Computed values

Compound, Space group, Case, Functional, Remark, Result, lab value
Co2FeMg, P4/mmm, -, MACE-MPA-0 (machine-learned potential), -, elastic stiffness c44 93.26 GPa; VRH Poisson's ratio 0.270; longitudinal sound velocity vl (polycrystalline) 5.847 km/s; isotropic aggregate VS 3.280 km/s; θD from elastic constants 465.5 K, -
PbSrCuO3, Imm2, -, SevenNet-l3i5 (machine-learned potential), -, formation energy from the elements -1.46 eV/atom, -
ordered In4Ge0.5Si0.5O8, P-1, -, GGA-PBE, -, electron effective mass 0.22 m0, -
Tl, Fm-3m, -, GGA-PBEsol, -, mass density 11.97 g/cm^3; average nearest-neighbor distance 3.423 Å; unit-cell parameter a 4.841 Å; min. NN distance for Tl 3.423 Å, "Tl (α, hexagonal, P63/mmc): density = 11.85 g/cm³ (293 K)"
AgGaSeTe, P4mm, -, optB88-vdW, doubtful: it includes the strain energy of another functional's geometry, formation energy from the elements 0.09 eV/atom, -
ordered Na0.5Li0.5Cl, P4/mmm, -, PET-MAD-S 1.6 (machine-learned potential), -, GH 19.01 GPa; E_Hill 47.41 GPa; elastic stiffness c11 55.11 GPa; elastic stiffness c12 22.48 GPa; elastic stiffness c13 15.71 GPa; elastic stiffness c33 63.25 GPa, -
ZrSiC2, P63mc, -, GGA-PBE, -, formation energy from the elements -0.04 eV/atom, -
ordered In0.25Ga0.75S, P3m1, -, GGA-PBEsol, -, calculated direct band gap 1.117 eV, -
Al5GaN6, P31m, -, GGA-PBE, -, static dielectric constant 9.1, -
RuIr, Pm-3m, -, revPBE, -, volume 14.9 Å3/atom, -
Ti2InCN2, Cm, -, PET-OMat-S (machine-learned potential), without LO-TO splitting, highest-frequency Γ mode without LO–TO splitting 653 cm⁻¹, -
AuCu3In4, P3m1, -, GGA-PBEsol, -, unit-cell parameter a 3.220 Å; c-axis lattice parameter 16.51 Å; mass density 9.490 g/cm^3; average nearest-neighbor distance 2.662 Å, -
RuBiFe2O6, R3, P = 3 GPa, GGA-PBE, -, unit-cell parameter a 5.326 Å; c-axis lattice parameter 14.15 Å; mass density 7.417 g/cm^3; average nearest-neighbor distance 1.991 Å; Ru-site bond length averaged over the 6 nearest neighbours 2.038 Å, -
Pd3Au3Sn2, Pmm2, at the lattice parameters of Pd3Cu3Sn2, SCAN, -, density of states within about 0.2 eV of the Fermi energy 0.302 states/eV per atom, -
silicon(IV) oxide, I41/amd, "-2.4% uniaxial deformation along [100], cell otherwise fixed", non-SCC DFTB (tight binding), -, lowest optical phonon frequency at Γ (imaginary shown as negative) 382.8 cm⁻¹, -
wurtzite magnesium monoxide, P63mc, -, GGA-PBEsol, -, unit-cell parameter a 3.301 Å; c-axis lattice parameter 5.016 Å; mass density 2.828 g/cm^3; average nearest-neighbor distance 1.974 Å; smallest first-neighbour distance of magnesium 1.974 Å; longest Mg–neighbour distance in the first coordination sphere 1.992 Å, "MgO (periclase, Fm-3m): density = 3.56 g/cm³ (listed as specific gravity)"
Cs2PbCl3I3, R3m, -, PBEsol0, -, calculated band gap 1.07 eV, -
Ni2SO, P4/mmm, -, GGA-PBE, doubtful, elastic stiffness c13 93.59 GPa; elastic stiffness c33 326.8 GPa; elastic stiffness c44 23.78 GPa; VRH Poisson's ratio 0.372; longitudinal sound velocity vl (polycrystalline) 6.058 km/s; isotropic aggregate VS 2.731 km/s, -
TiSe2O6, P21/c, "+1.6% (001) biaxial strain, out-of-plane dimension fixed", GGA-PBEsol, -, calculated direct band gap 2.534 eV, -
ordered TaWS2.5Se1.5, Cm, under biaxial strain of +4.5% in the (100) plane, RPBE, -, density of states within about 0.4 eV of the Fermi energy 0.391 states/eV per atom, -
Fe4STe3, Pmm2, +2% biaxial strain in the (100) plane, PET-OMat-S (machine-learned potential), -, energy relative to the unstrained structure 1.005 meV atom⁻¹; average of the two in-plane principal stresses (tension taken as positive) 0.358 GPa, -
PtAgCuAl, Pmmm, -, EAM (force field), doubtful: it relaxed to a cell whose proportions differ from the given one's by over 8%, volume 14.6 Å3/atom, -
InCu7O4, C2/m, uniaxial [001] strain of +1%, LDA, -, calculated direct band gap 0.647 eV, -
ordered Mg0.5Hg0.5O, P3m1, -, r²SCAN, -, formation energy from the elements -1.49 eV/atom, -